Computed values

1. Sn4H6Cl10Ge4 (P-1, no. 2): rVV10 electron effective mass 0.66 m₀
2. ScMnPt2 (P4/mmm): SevenNet-0 (machine-learned potential) c44 44.72 GPa, ν_VRH 0.423, aggregate compressional wave velocity VP 3.898 km s⁻¹, aggregate shear-wave velocity VS 1.424 km s⁻¹, ΘD (elastic) 189.7 K
3. CsBrCl2 (P63/mmc, no. 194), (0001) biaxial strain, ε = +3%: PBE0 theoretical E_gap 4.7 eV
4. ZnFeTi4 (P4/mmm, no. 123): LDA (remark: doubtful: it includes the strain energy of another functional's geometry) formation energy -0.3 eV atom⁻¹